[DFT (PBE)] InRu2U (Pa-3): D_calc = 11.66 g/cm3, E_compound − E_competing phases = 47 meV per atom, cohesive energy = 5.70 eV per atom, DOS at the Fermi level = 1.13 per eV per atom
[r2SCAN meta-GGA] Pb3Tl2Se4 (P-3m1): D_calc = 8.10 g/cm3, E_compound − E_competing phases = -2 meV per atom, cohesive energy = 3.13 eV per atom
[r²SCAN+rVV10] Ba7O4I6 (C2/m): D_calc = 5.11 g/cm3, E_compound − E_competing phases = 97 meV per atom, cohesive energy = 4.55 eV per atom
[r²SCAN+rVV10] In2S (P-3m1): D_calc = 5.85 g/cm3, E_compound − E_competing phases = 83 meV per atom, cohesive energy = 3.18 eV per atom, DOS at the Fermi level = 0.29 per eV per atom [measured: In2S (phase not stated): density 5.87 g/cm³]
[r2SCAN meta-GGA] WPdSr2O6 (Fm-3m): D_calc = 6.99 g/cm3, cohesive energy = 5.63 eV per atom
[r2SCAN meta-GGA] C15 Ir2Eu: D_calc = 16.13 g/cm3, E_compound − E_competing phases = -189 meV per atom, cohesive energy = 6.06 eV per atom, DOS at the Fermi level = 1.42 per eV per atom
[r2SCAN meta-GGA] SnAg2K2Te4 (Ibam): D_calc = 4.94 g/cm3, E_compound − E_competing phases = 7 meV per atom, cohesive energy = 2.79 eV per atom [measured: SnAg2K2Te4 (tetragonal): density 5.417 g/cm³ (single crystal, calculated from X-ray cell)]
[DFT (PBE)] Y2PdPt5 (P4/mmm): D_calc = 14.92 g/cm3, E_compound − E_competing phases = 0 meV per atom, cohesive energy = 5.94 eV per atom, DOS at the Fermi level = 0.76 per eV per atom
[r2SCAN meta-GGA] CoScSi (P-62m): D_calc = 5.09 g/cm3, E_compound − E_competing phases = 169 meV per atom, cohesive energy = 5.09 eV per atom, DOS at the Fermi level = 0.49 per eV per atom
[r²SCAN+rVV10] SrBr2·2H2O (C2/m): D_calc = 2.88 g/cm3, E_compound − E_competing phases = 53 meV per atom, cohesive energy = 3.72 eV per atom
[r²SCAN+rVV10] ZrOTe (P4/nmm): D_calc = 6.53 g/cm3, E_compound − E_competing phases = 21 meV per atom, cohesive energy = 6.19 eV per atom
[r2SCAN meta-GGA] CoO2 (Pnma): D_calc = 5.52 g/cm3, cohesive energy = 4.57 eV per atom, DOS at the Fermi level = 0.069 per eV per atom
[DFT (PBE)] B2 InTm: D_calc = 9.14 g/cm3, E_compound − E_competing phases = 8 meV per atom, DOS at the Fermi level = 0.59 per eV per atom
[r2SCAN meta-GGA] ThCa2Na2O5 (C2/m): D_calc = 5.03 g/cm3, E_compound − E_competing phases = 24 meV per atom, cohesive energy = 5.61 eV per atom
[r²SCAN+rVV10] TaPbO4 (I-42d): D_calc = 8.93 g/cm3, E_compound − E_competing phases = 338 meV per atom, cohesive energy = 5.83 eV per atom
[r2SCAN meta-GGA] AlAgSi2O6 (Fmm2): D_calc = 2.56 g/cm3, E_compound − E_competing phases = 62 meV per atom, cohesive energy = 5.91 eV per atom